TiBr4 adsorbed on bare α-Al2O3(0001), coverage 0.73 per nm², intact by r²SCAN+rVV10 (remark: partly dissociated, with a bond stretched by over 18%) → deformation energy of the surface 3.25 eV, deformation energy of the adsorbate 5.02 eV, interaction energy of the deformed adsorbate and surface -11.56 eV, nonlocal dispersion term of the adsorption energy -0.67 eV, zero-point energy change on adsorption 0.03 eV, highest harmonic wavenumber of the adsorbate 345 cm-1
dicobalt hexacarbonyl tert-butylacetylene adsorbed on fluorinated monoclinic HfO2(-111), with 18.3 F per nm², adsorbed without dissociation, 0.76/nm² by r²SCAN+rVV10 (remark: the surface is metastable, as it has a lower form; a bond of the surface opens) → deformation energy of the surface 0.37 eV, deformation energy of the adsorbate 0.08 eV, interaction energy of the deformed adsorbate and surface -1.42 eV, nonlocal dispersion term of the adsorption energy -0.68 eV
OH adsorbed on dried amorphous SiO2, with strained, exposed Si and 1.4 free OH per nm², adsorbed without dissociation, 0.69/nm² by r²SCAN+rVV10 (remark: one small patch, and a learned potential made the glass; the surface is metastable, as it has a lower form) → deformation energy of the surface 2.93 eV, deformation energy of the adsorbate 0.01 eV, interaction energy of the deformed adsorbate and surface -4.89 eV, nonlocal dispersion term of the adsorption energy -0.08 eV, zero-point energy change on adsorption 0.17 eV, highest harmonic wavenumber of the adsorbate 3878 cm-1
TiCl4 on fluorinated TiO2(101) (anatase) carrying 5.2 terminal F and 5.2 bridging F per square nanometre, adsorbed without dissociation, 0.86/nm² by r²SCAN+rVV10 → deformation energy of the surface 0.00 eV, deformation energy of the adsorbate 0.00 eV, interaction energy of the deformed adsorbate and surface -0.39 eV, nonlocal dispersion term of the adsorption energy -0.29 eV, zero-point energy change on adsorption 0.01 eV, highest harmonic wavenumber of the adsorbate 506 cm-1
Ga(NMe2)3 adsorbed on bare β-Ga2O3(010), coverage 0.73 per nm², intact by r²SCAN+rVV10 (remark: the surface is metastable, as it has a lower form; at best metastable, as a reacted form is lower in r2SCAN+rVV10) → deformation energy of the surface 1.11 eV, deformation energy of the adsorbate 1.95 eV, interaction energy of the deformed adsorbate and surface -8.13 eV, nonlocal dispersion term of the adsorption energy -0.82 eV
tricarbonyl(1,3-cyclohexadiene)ruthenium adsorbed on bare Cu(111), adsorbed without dissociation, 1.14/nm² by r²SCAN+rVV10 (remark: at best metastable, as a reacted form is lower in r2SCAN+rVV10) → deformation energy of the surface 0.11 eV, deformation energy of the adsorbate 1.63 eV, interaction energy of the deformed adsorbate and surface -2.87 eV, nonlocal dispersion term of the adsorption energy -0.91 eV
SiHMe3 adsorbed on Si(100)-(2×1), with one H on each dimer atom, adsorbed without dissociation, 0.85/nm² by r²SCAN+rVV10 → deformation energy of the surface 0.00 eV, deformation energy of the adsorbate 0.00 eV, interaction energy of the deformed adsorbate and surface -0.30 eV, nonlocal dispersion term of the adsorption energy -0.23 eV
Ru(acac)3 adsorbed on Ru(0001), with a full layer of H in fcc hollows, adsorbed without dissociation, 0.63/nm² by r²SCAN+rVV10 → deformation energy of the surface 0.00 eV, deformation energy of the adsorbate 0.03 eV, interaction energy of the deformed adsorbate and surface -0.91 eV, nonlocal dispersion term of the adsorption energy -0.72 eV
imidazole adsorbed on bare W(110), adsorbed without dissociation, 0.88/nm² by r²SCAN+rVV10 → deformation energy of the surface 0.36 eV, deformation energy of the adsorbate 4.28 eV, interaction energy of the deformed adsorbate and surface -7.48 eV, nonlocal dispersion term of the adsorption energy -0.58 eV
Zr(NMe2)4 adsorbed on bare Mo(110), adsorbed without dissociation, 0.89/nm² by r²SCAN+rVV10 → deformation energy of the surface 0.41 eV, deformation energy of the adsorbate 1.38 eV, interaction energy of the deformed adsorbate and surface -5.62 eV, nonlocal dispersion term of the adsorption energy -1.36 eV
BCl3 adsorbed on bare Ir(111), coverage 0.98 per nm², intact by r²SCAN+rVV10 (remark: at best metastable, as a reacted form is lower in r2SCAN+rVV10) → deformation energy of the surface 0.19 eV, deformation energy of the adsorbate 2.44 eV, interaction energy of the deformed adsorbate and surface -4.00 eV, nonlocal dispersion term of the adsorption energy -0.56 eV, zero-point energy change on adsorption -0.01 eV, highest harmonic wavenumber of the adsorbate 784 cm-1
HexSH adsorbed on Si0.5Ge0.5(100)-(2×1), with one H on each dimer atom, adsorbed without dissociation, 0.82/nm² by r²SCAN+rVV10 (remark: one random arrangement of the alloy) → deformation energy of the surface 0.01 eV, deformation energy of the adsorbate 0.01 eV, interaction energy of the deformed adsorbate and surface -0.52 eV, nonlocal dispersion term of the adsorption energy -0.40 eV
CF on a β-Si3N4(0001) substrate with NH2 and NH areal densities of 6.0 and 6.0 nm⁻², respectively, adsorbed without dissociation, 0.67/nm² by r²SCAN+rVV10 (remark: at best metastable, as a reacted form is lower in r2SCAN+rVV10) → deformation energy of the surface 0.54 eV, deformation energy of the adsorbate 0.27 eV, interaction energy of the deformed adsorbate and surface -2.09 eV, nonlocal dispersion term of the adsorption energy -0.15 eV, zero-point energy change on adsorption 0.07 eV, highest harmonic wavenumber of the adsorbate 1000 cm-1
Ru(EtCp)2 adsorbed on 4H-SiC(0001), with one H on each top Si atom, coverage 1.02 per nm², intact by r²SCAN+rVV10 → deformation energy of the surface 0.00 eV, deformation energy of the adsorbate 0.04 eV, interaction energy of the deformed adsorbate and surface -0.56 eV, nonlocal dispersion term of the adsorption energy -0.52 eV
tBuOH adsorbed on TiN(111), with a full layer of NH in the places of the next N, adsorbed without dissociation, 1.08/nm² by r²SCAN+rVV10 (remark: an idealized termination) → deformation energy of the surface 0.06 eV, deformation energy of the adsorbate 0.00 eV, interaction energy of the deformed adsorbate and surface -0.63 eV, nonlocal dispersion term of the adsorption energy -0.32 eV
GaMe3 adsorbed on bare Ta(110), coverage 0.81 per nm², intact by r²SCAN+rVV10 (remark: at best metastable, as a reacted form is lower in r2SCAN+rVV10) → deformation energy of the surface 0.57 eV, deformation energy of the adsorbate 2.08 eV, interaction energy of the deformed adsorbate and surface -4.81 eV, nonlocal dispersion term of the adsorption energy -0.50 eV
enol-Hacac/Rh(111) (clean surface), adsorbed without dissociation, 1.01/nm² by r²SCAN+rVV10 → deformation energy of the surface 0.30 eV, deformation energy of the adsorbate 1.74 eV, interaction energy of the deformed adsorbate and surface -4.05 eV, nonlocal dispersion term of the adsorption energy -0.77 eV
O adatom on clean MgO(100), θ = 0.71 nm⁻² by r²SCAN+rVV10 → deformation energy of the surface 0.70 eV, interaction energy of the deformed adsorbate and surface -2.87 eV, nonlocal dispersion term of the adsorption energy -0.08 eV, zero-point energy change on adsorption 0.08 eV, highest harmonic wavenumber of the adsorbate 895 cm-1
atomic F adsorbed on hydroxylated bixbyite In2O3(111), with 3.4 bridging OH per nm², θ = 0.56 nm⁻² by r²SCAN+rVV10 (remark: the gap nearly closes, so it's sensitive to the cell and method) → deformation energy of the surface 0.72 eV, interaction energy of the deformed adsorbate and surface -3.08 eV, nonlocal dispersion term of the adsorption energy -0.07 eV, zero-point energy change on adsorption 0.05 eV, highest harmonic wavenumber of the adsorbate 464 cm-1
H2O on clean monoclinic ZrO2(001), adsorbed without dissociation, 0.93/nm² by r²SCAN+rVV10 (remark: the surface is metastable, as it has a lower form; at best metastable, as a reacted form is lower in r2SCAN+rVV10) → deformation energy of the surface 0.21 eV, deformation energy of the adsorbate 0.09 eV, interaction energy of the deformed adsorbate and surface -1.84 eV, nonlocal dispersion term of the adsorption energy -0.16 eV, zero-point energy change on adsorption 0.10 eV, highest harmonic wavenumber of the adsorbate 3753 cm-1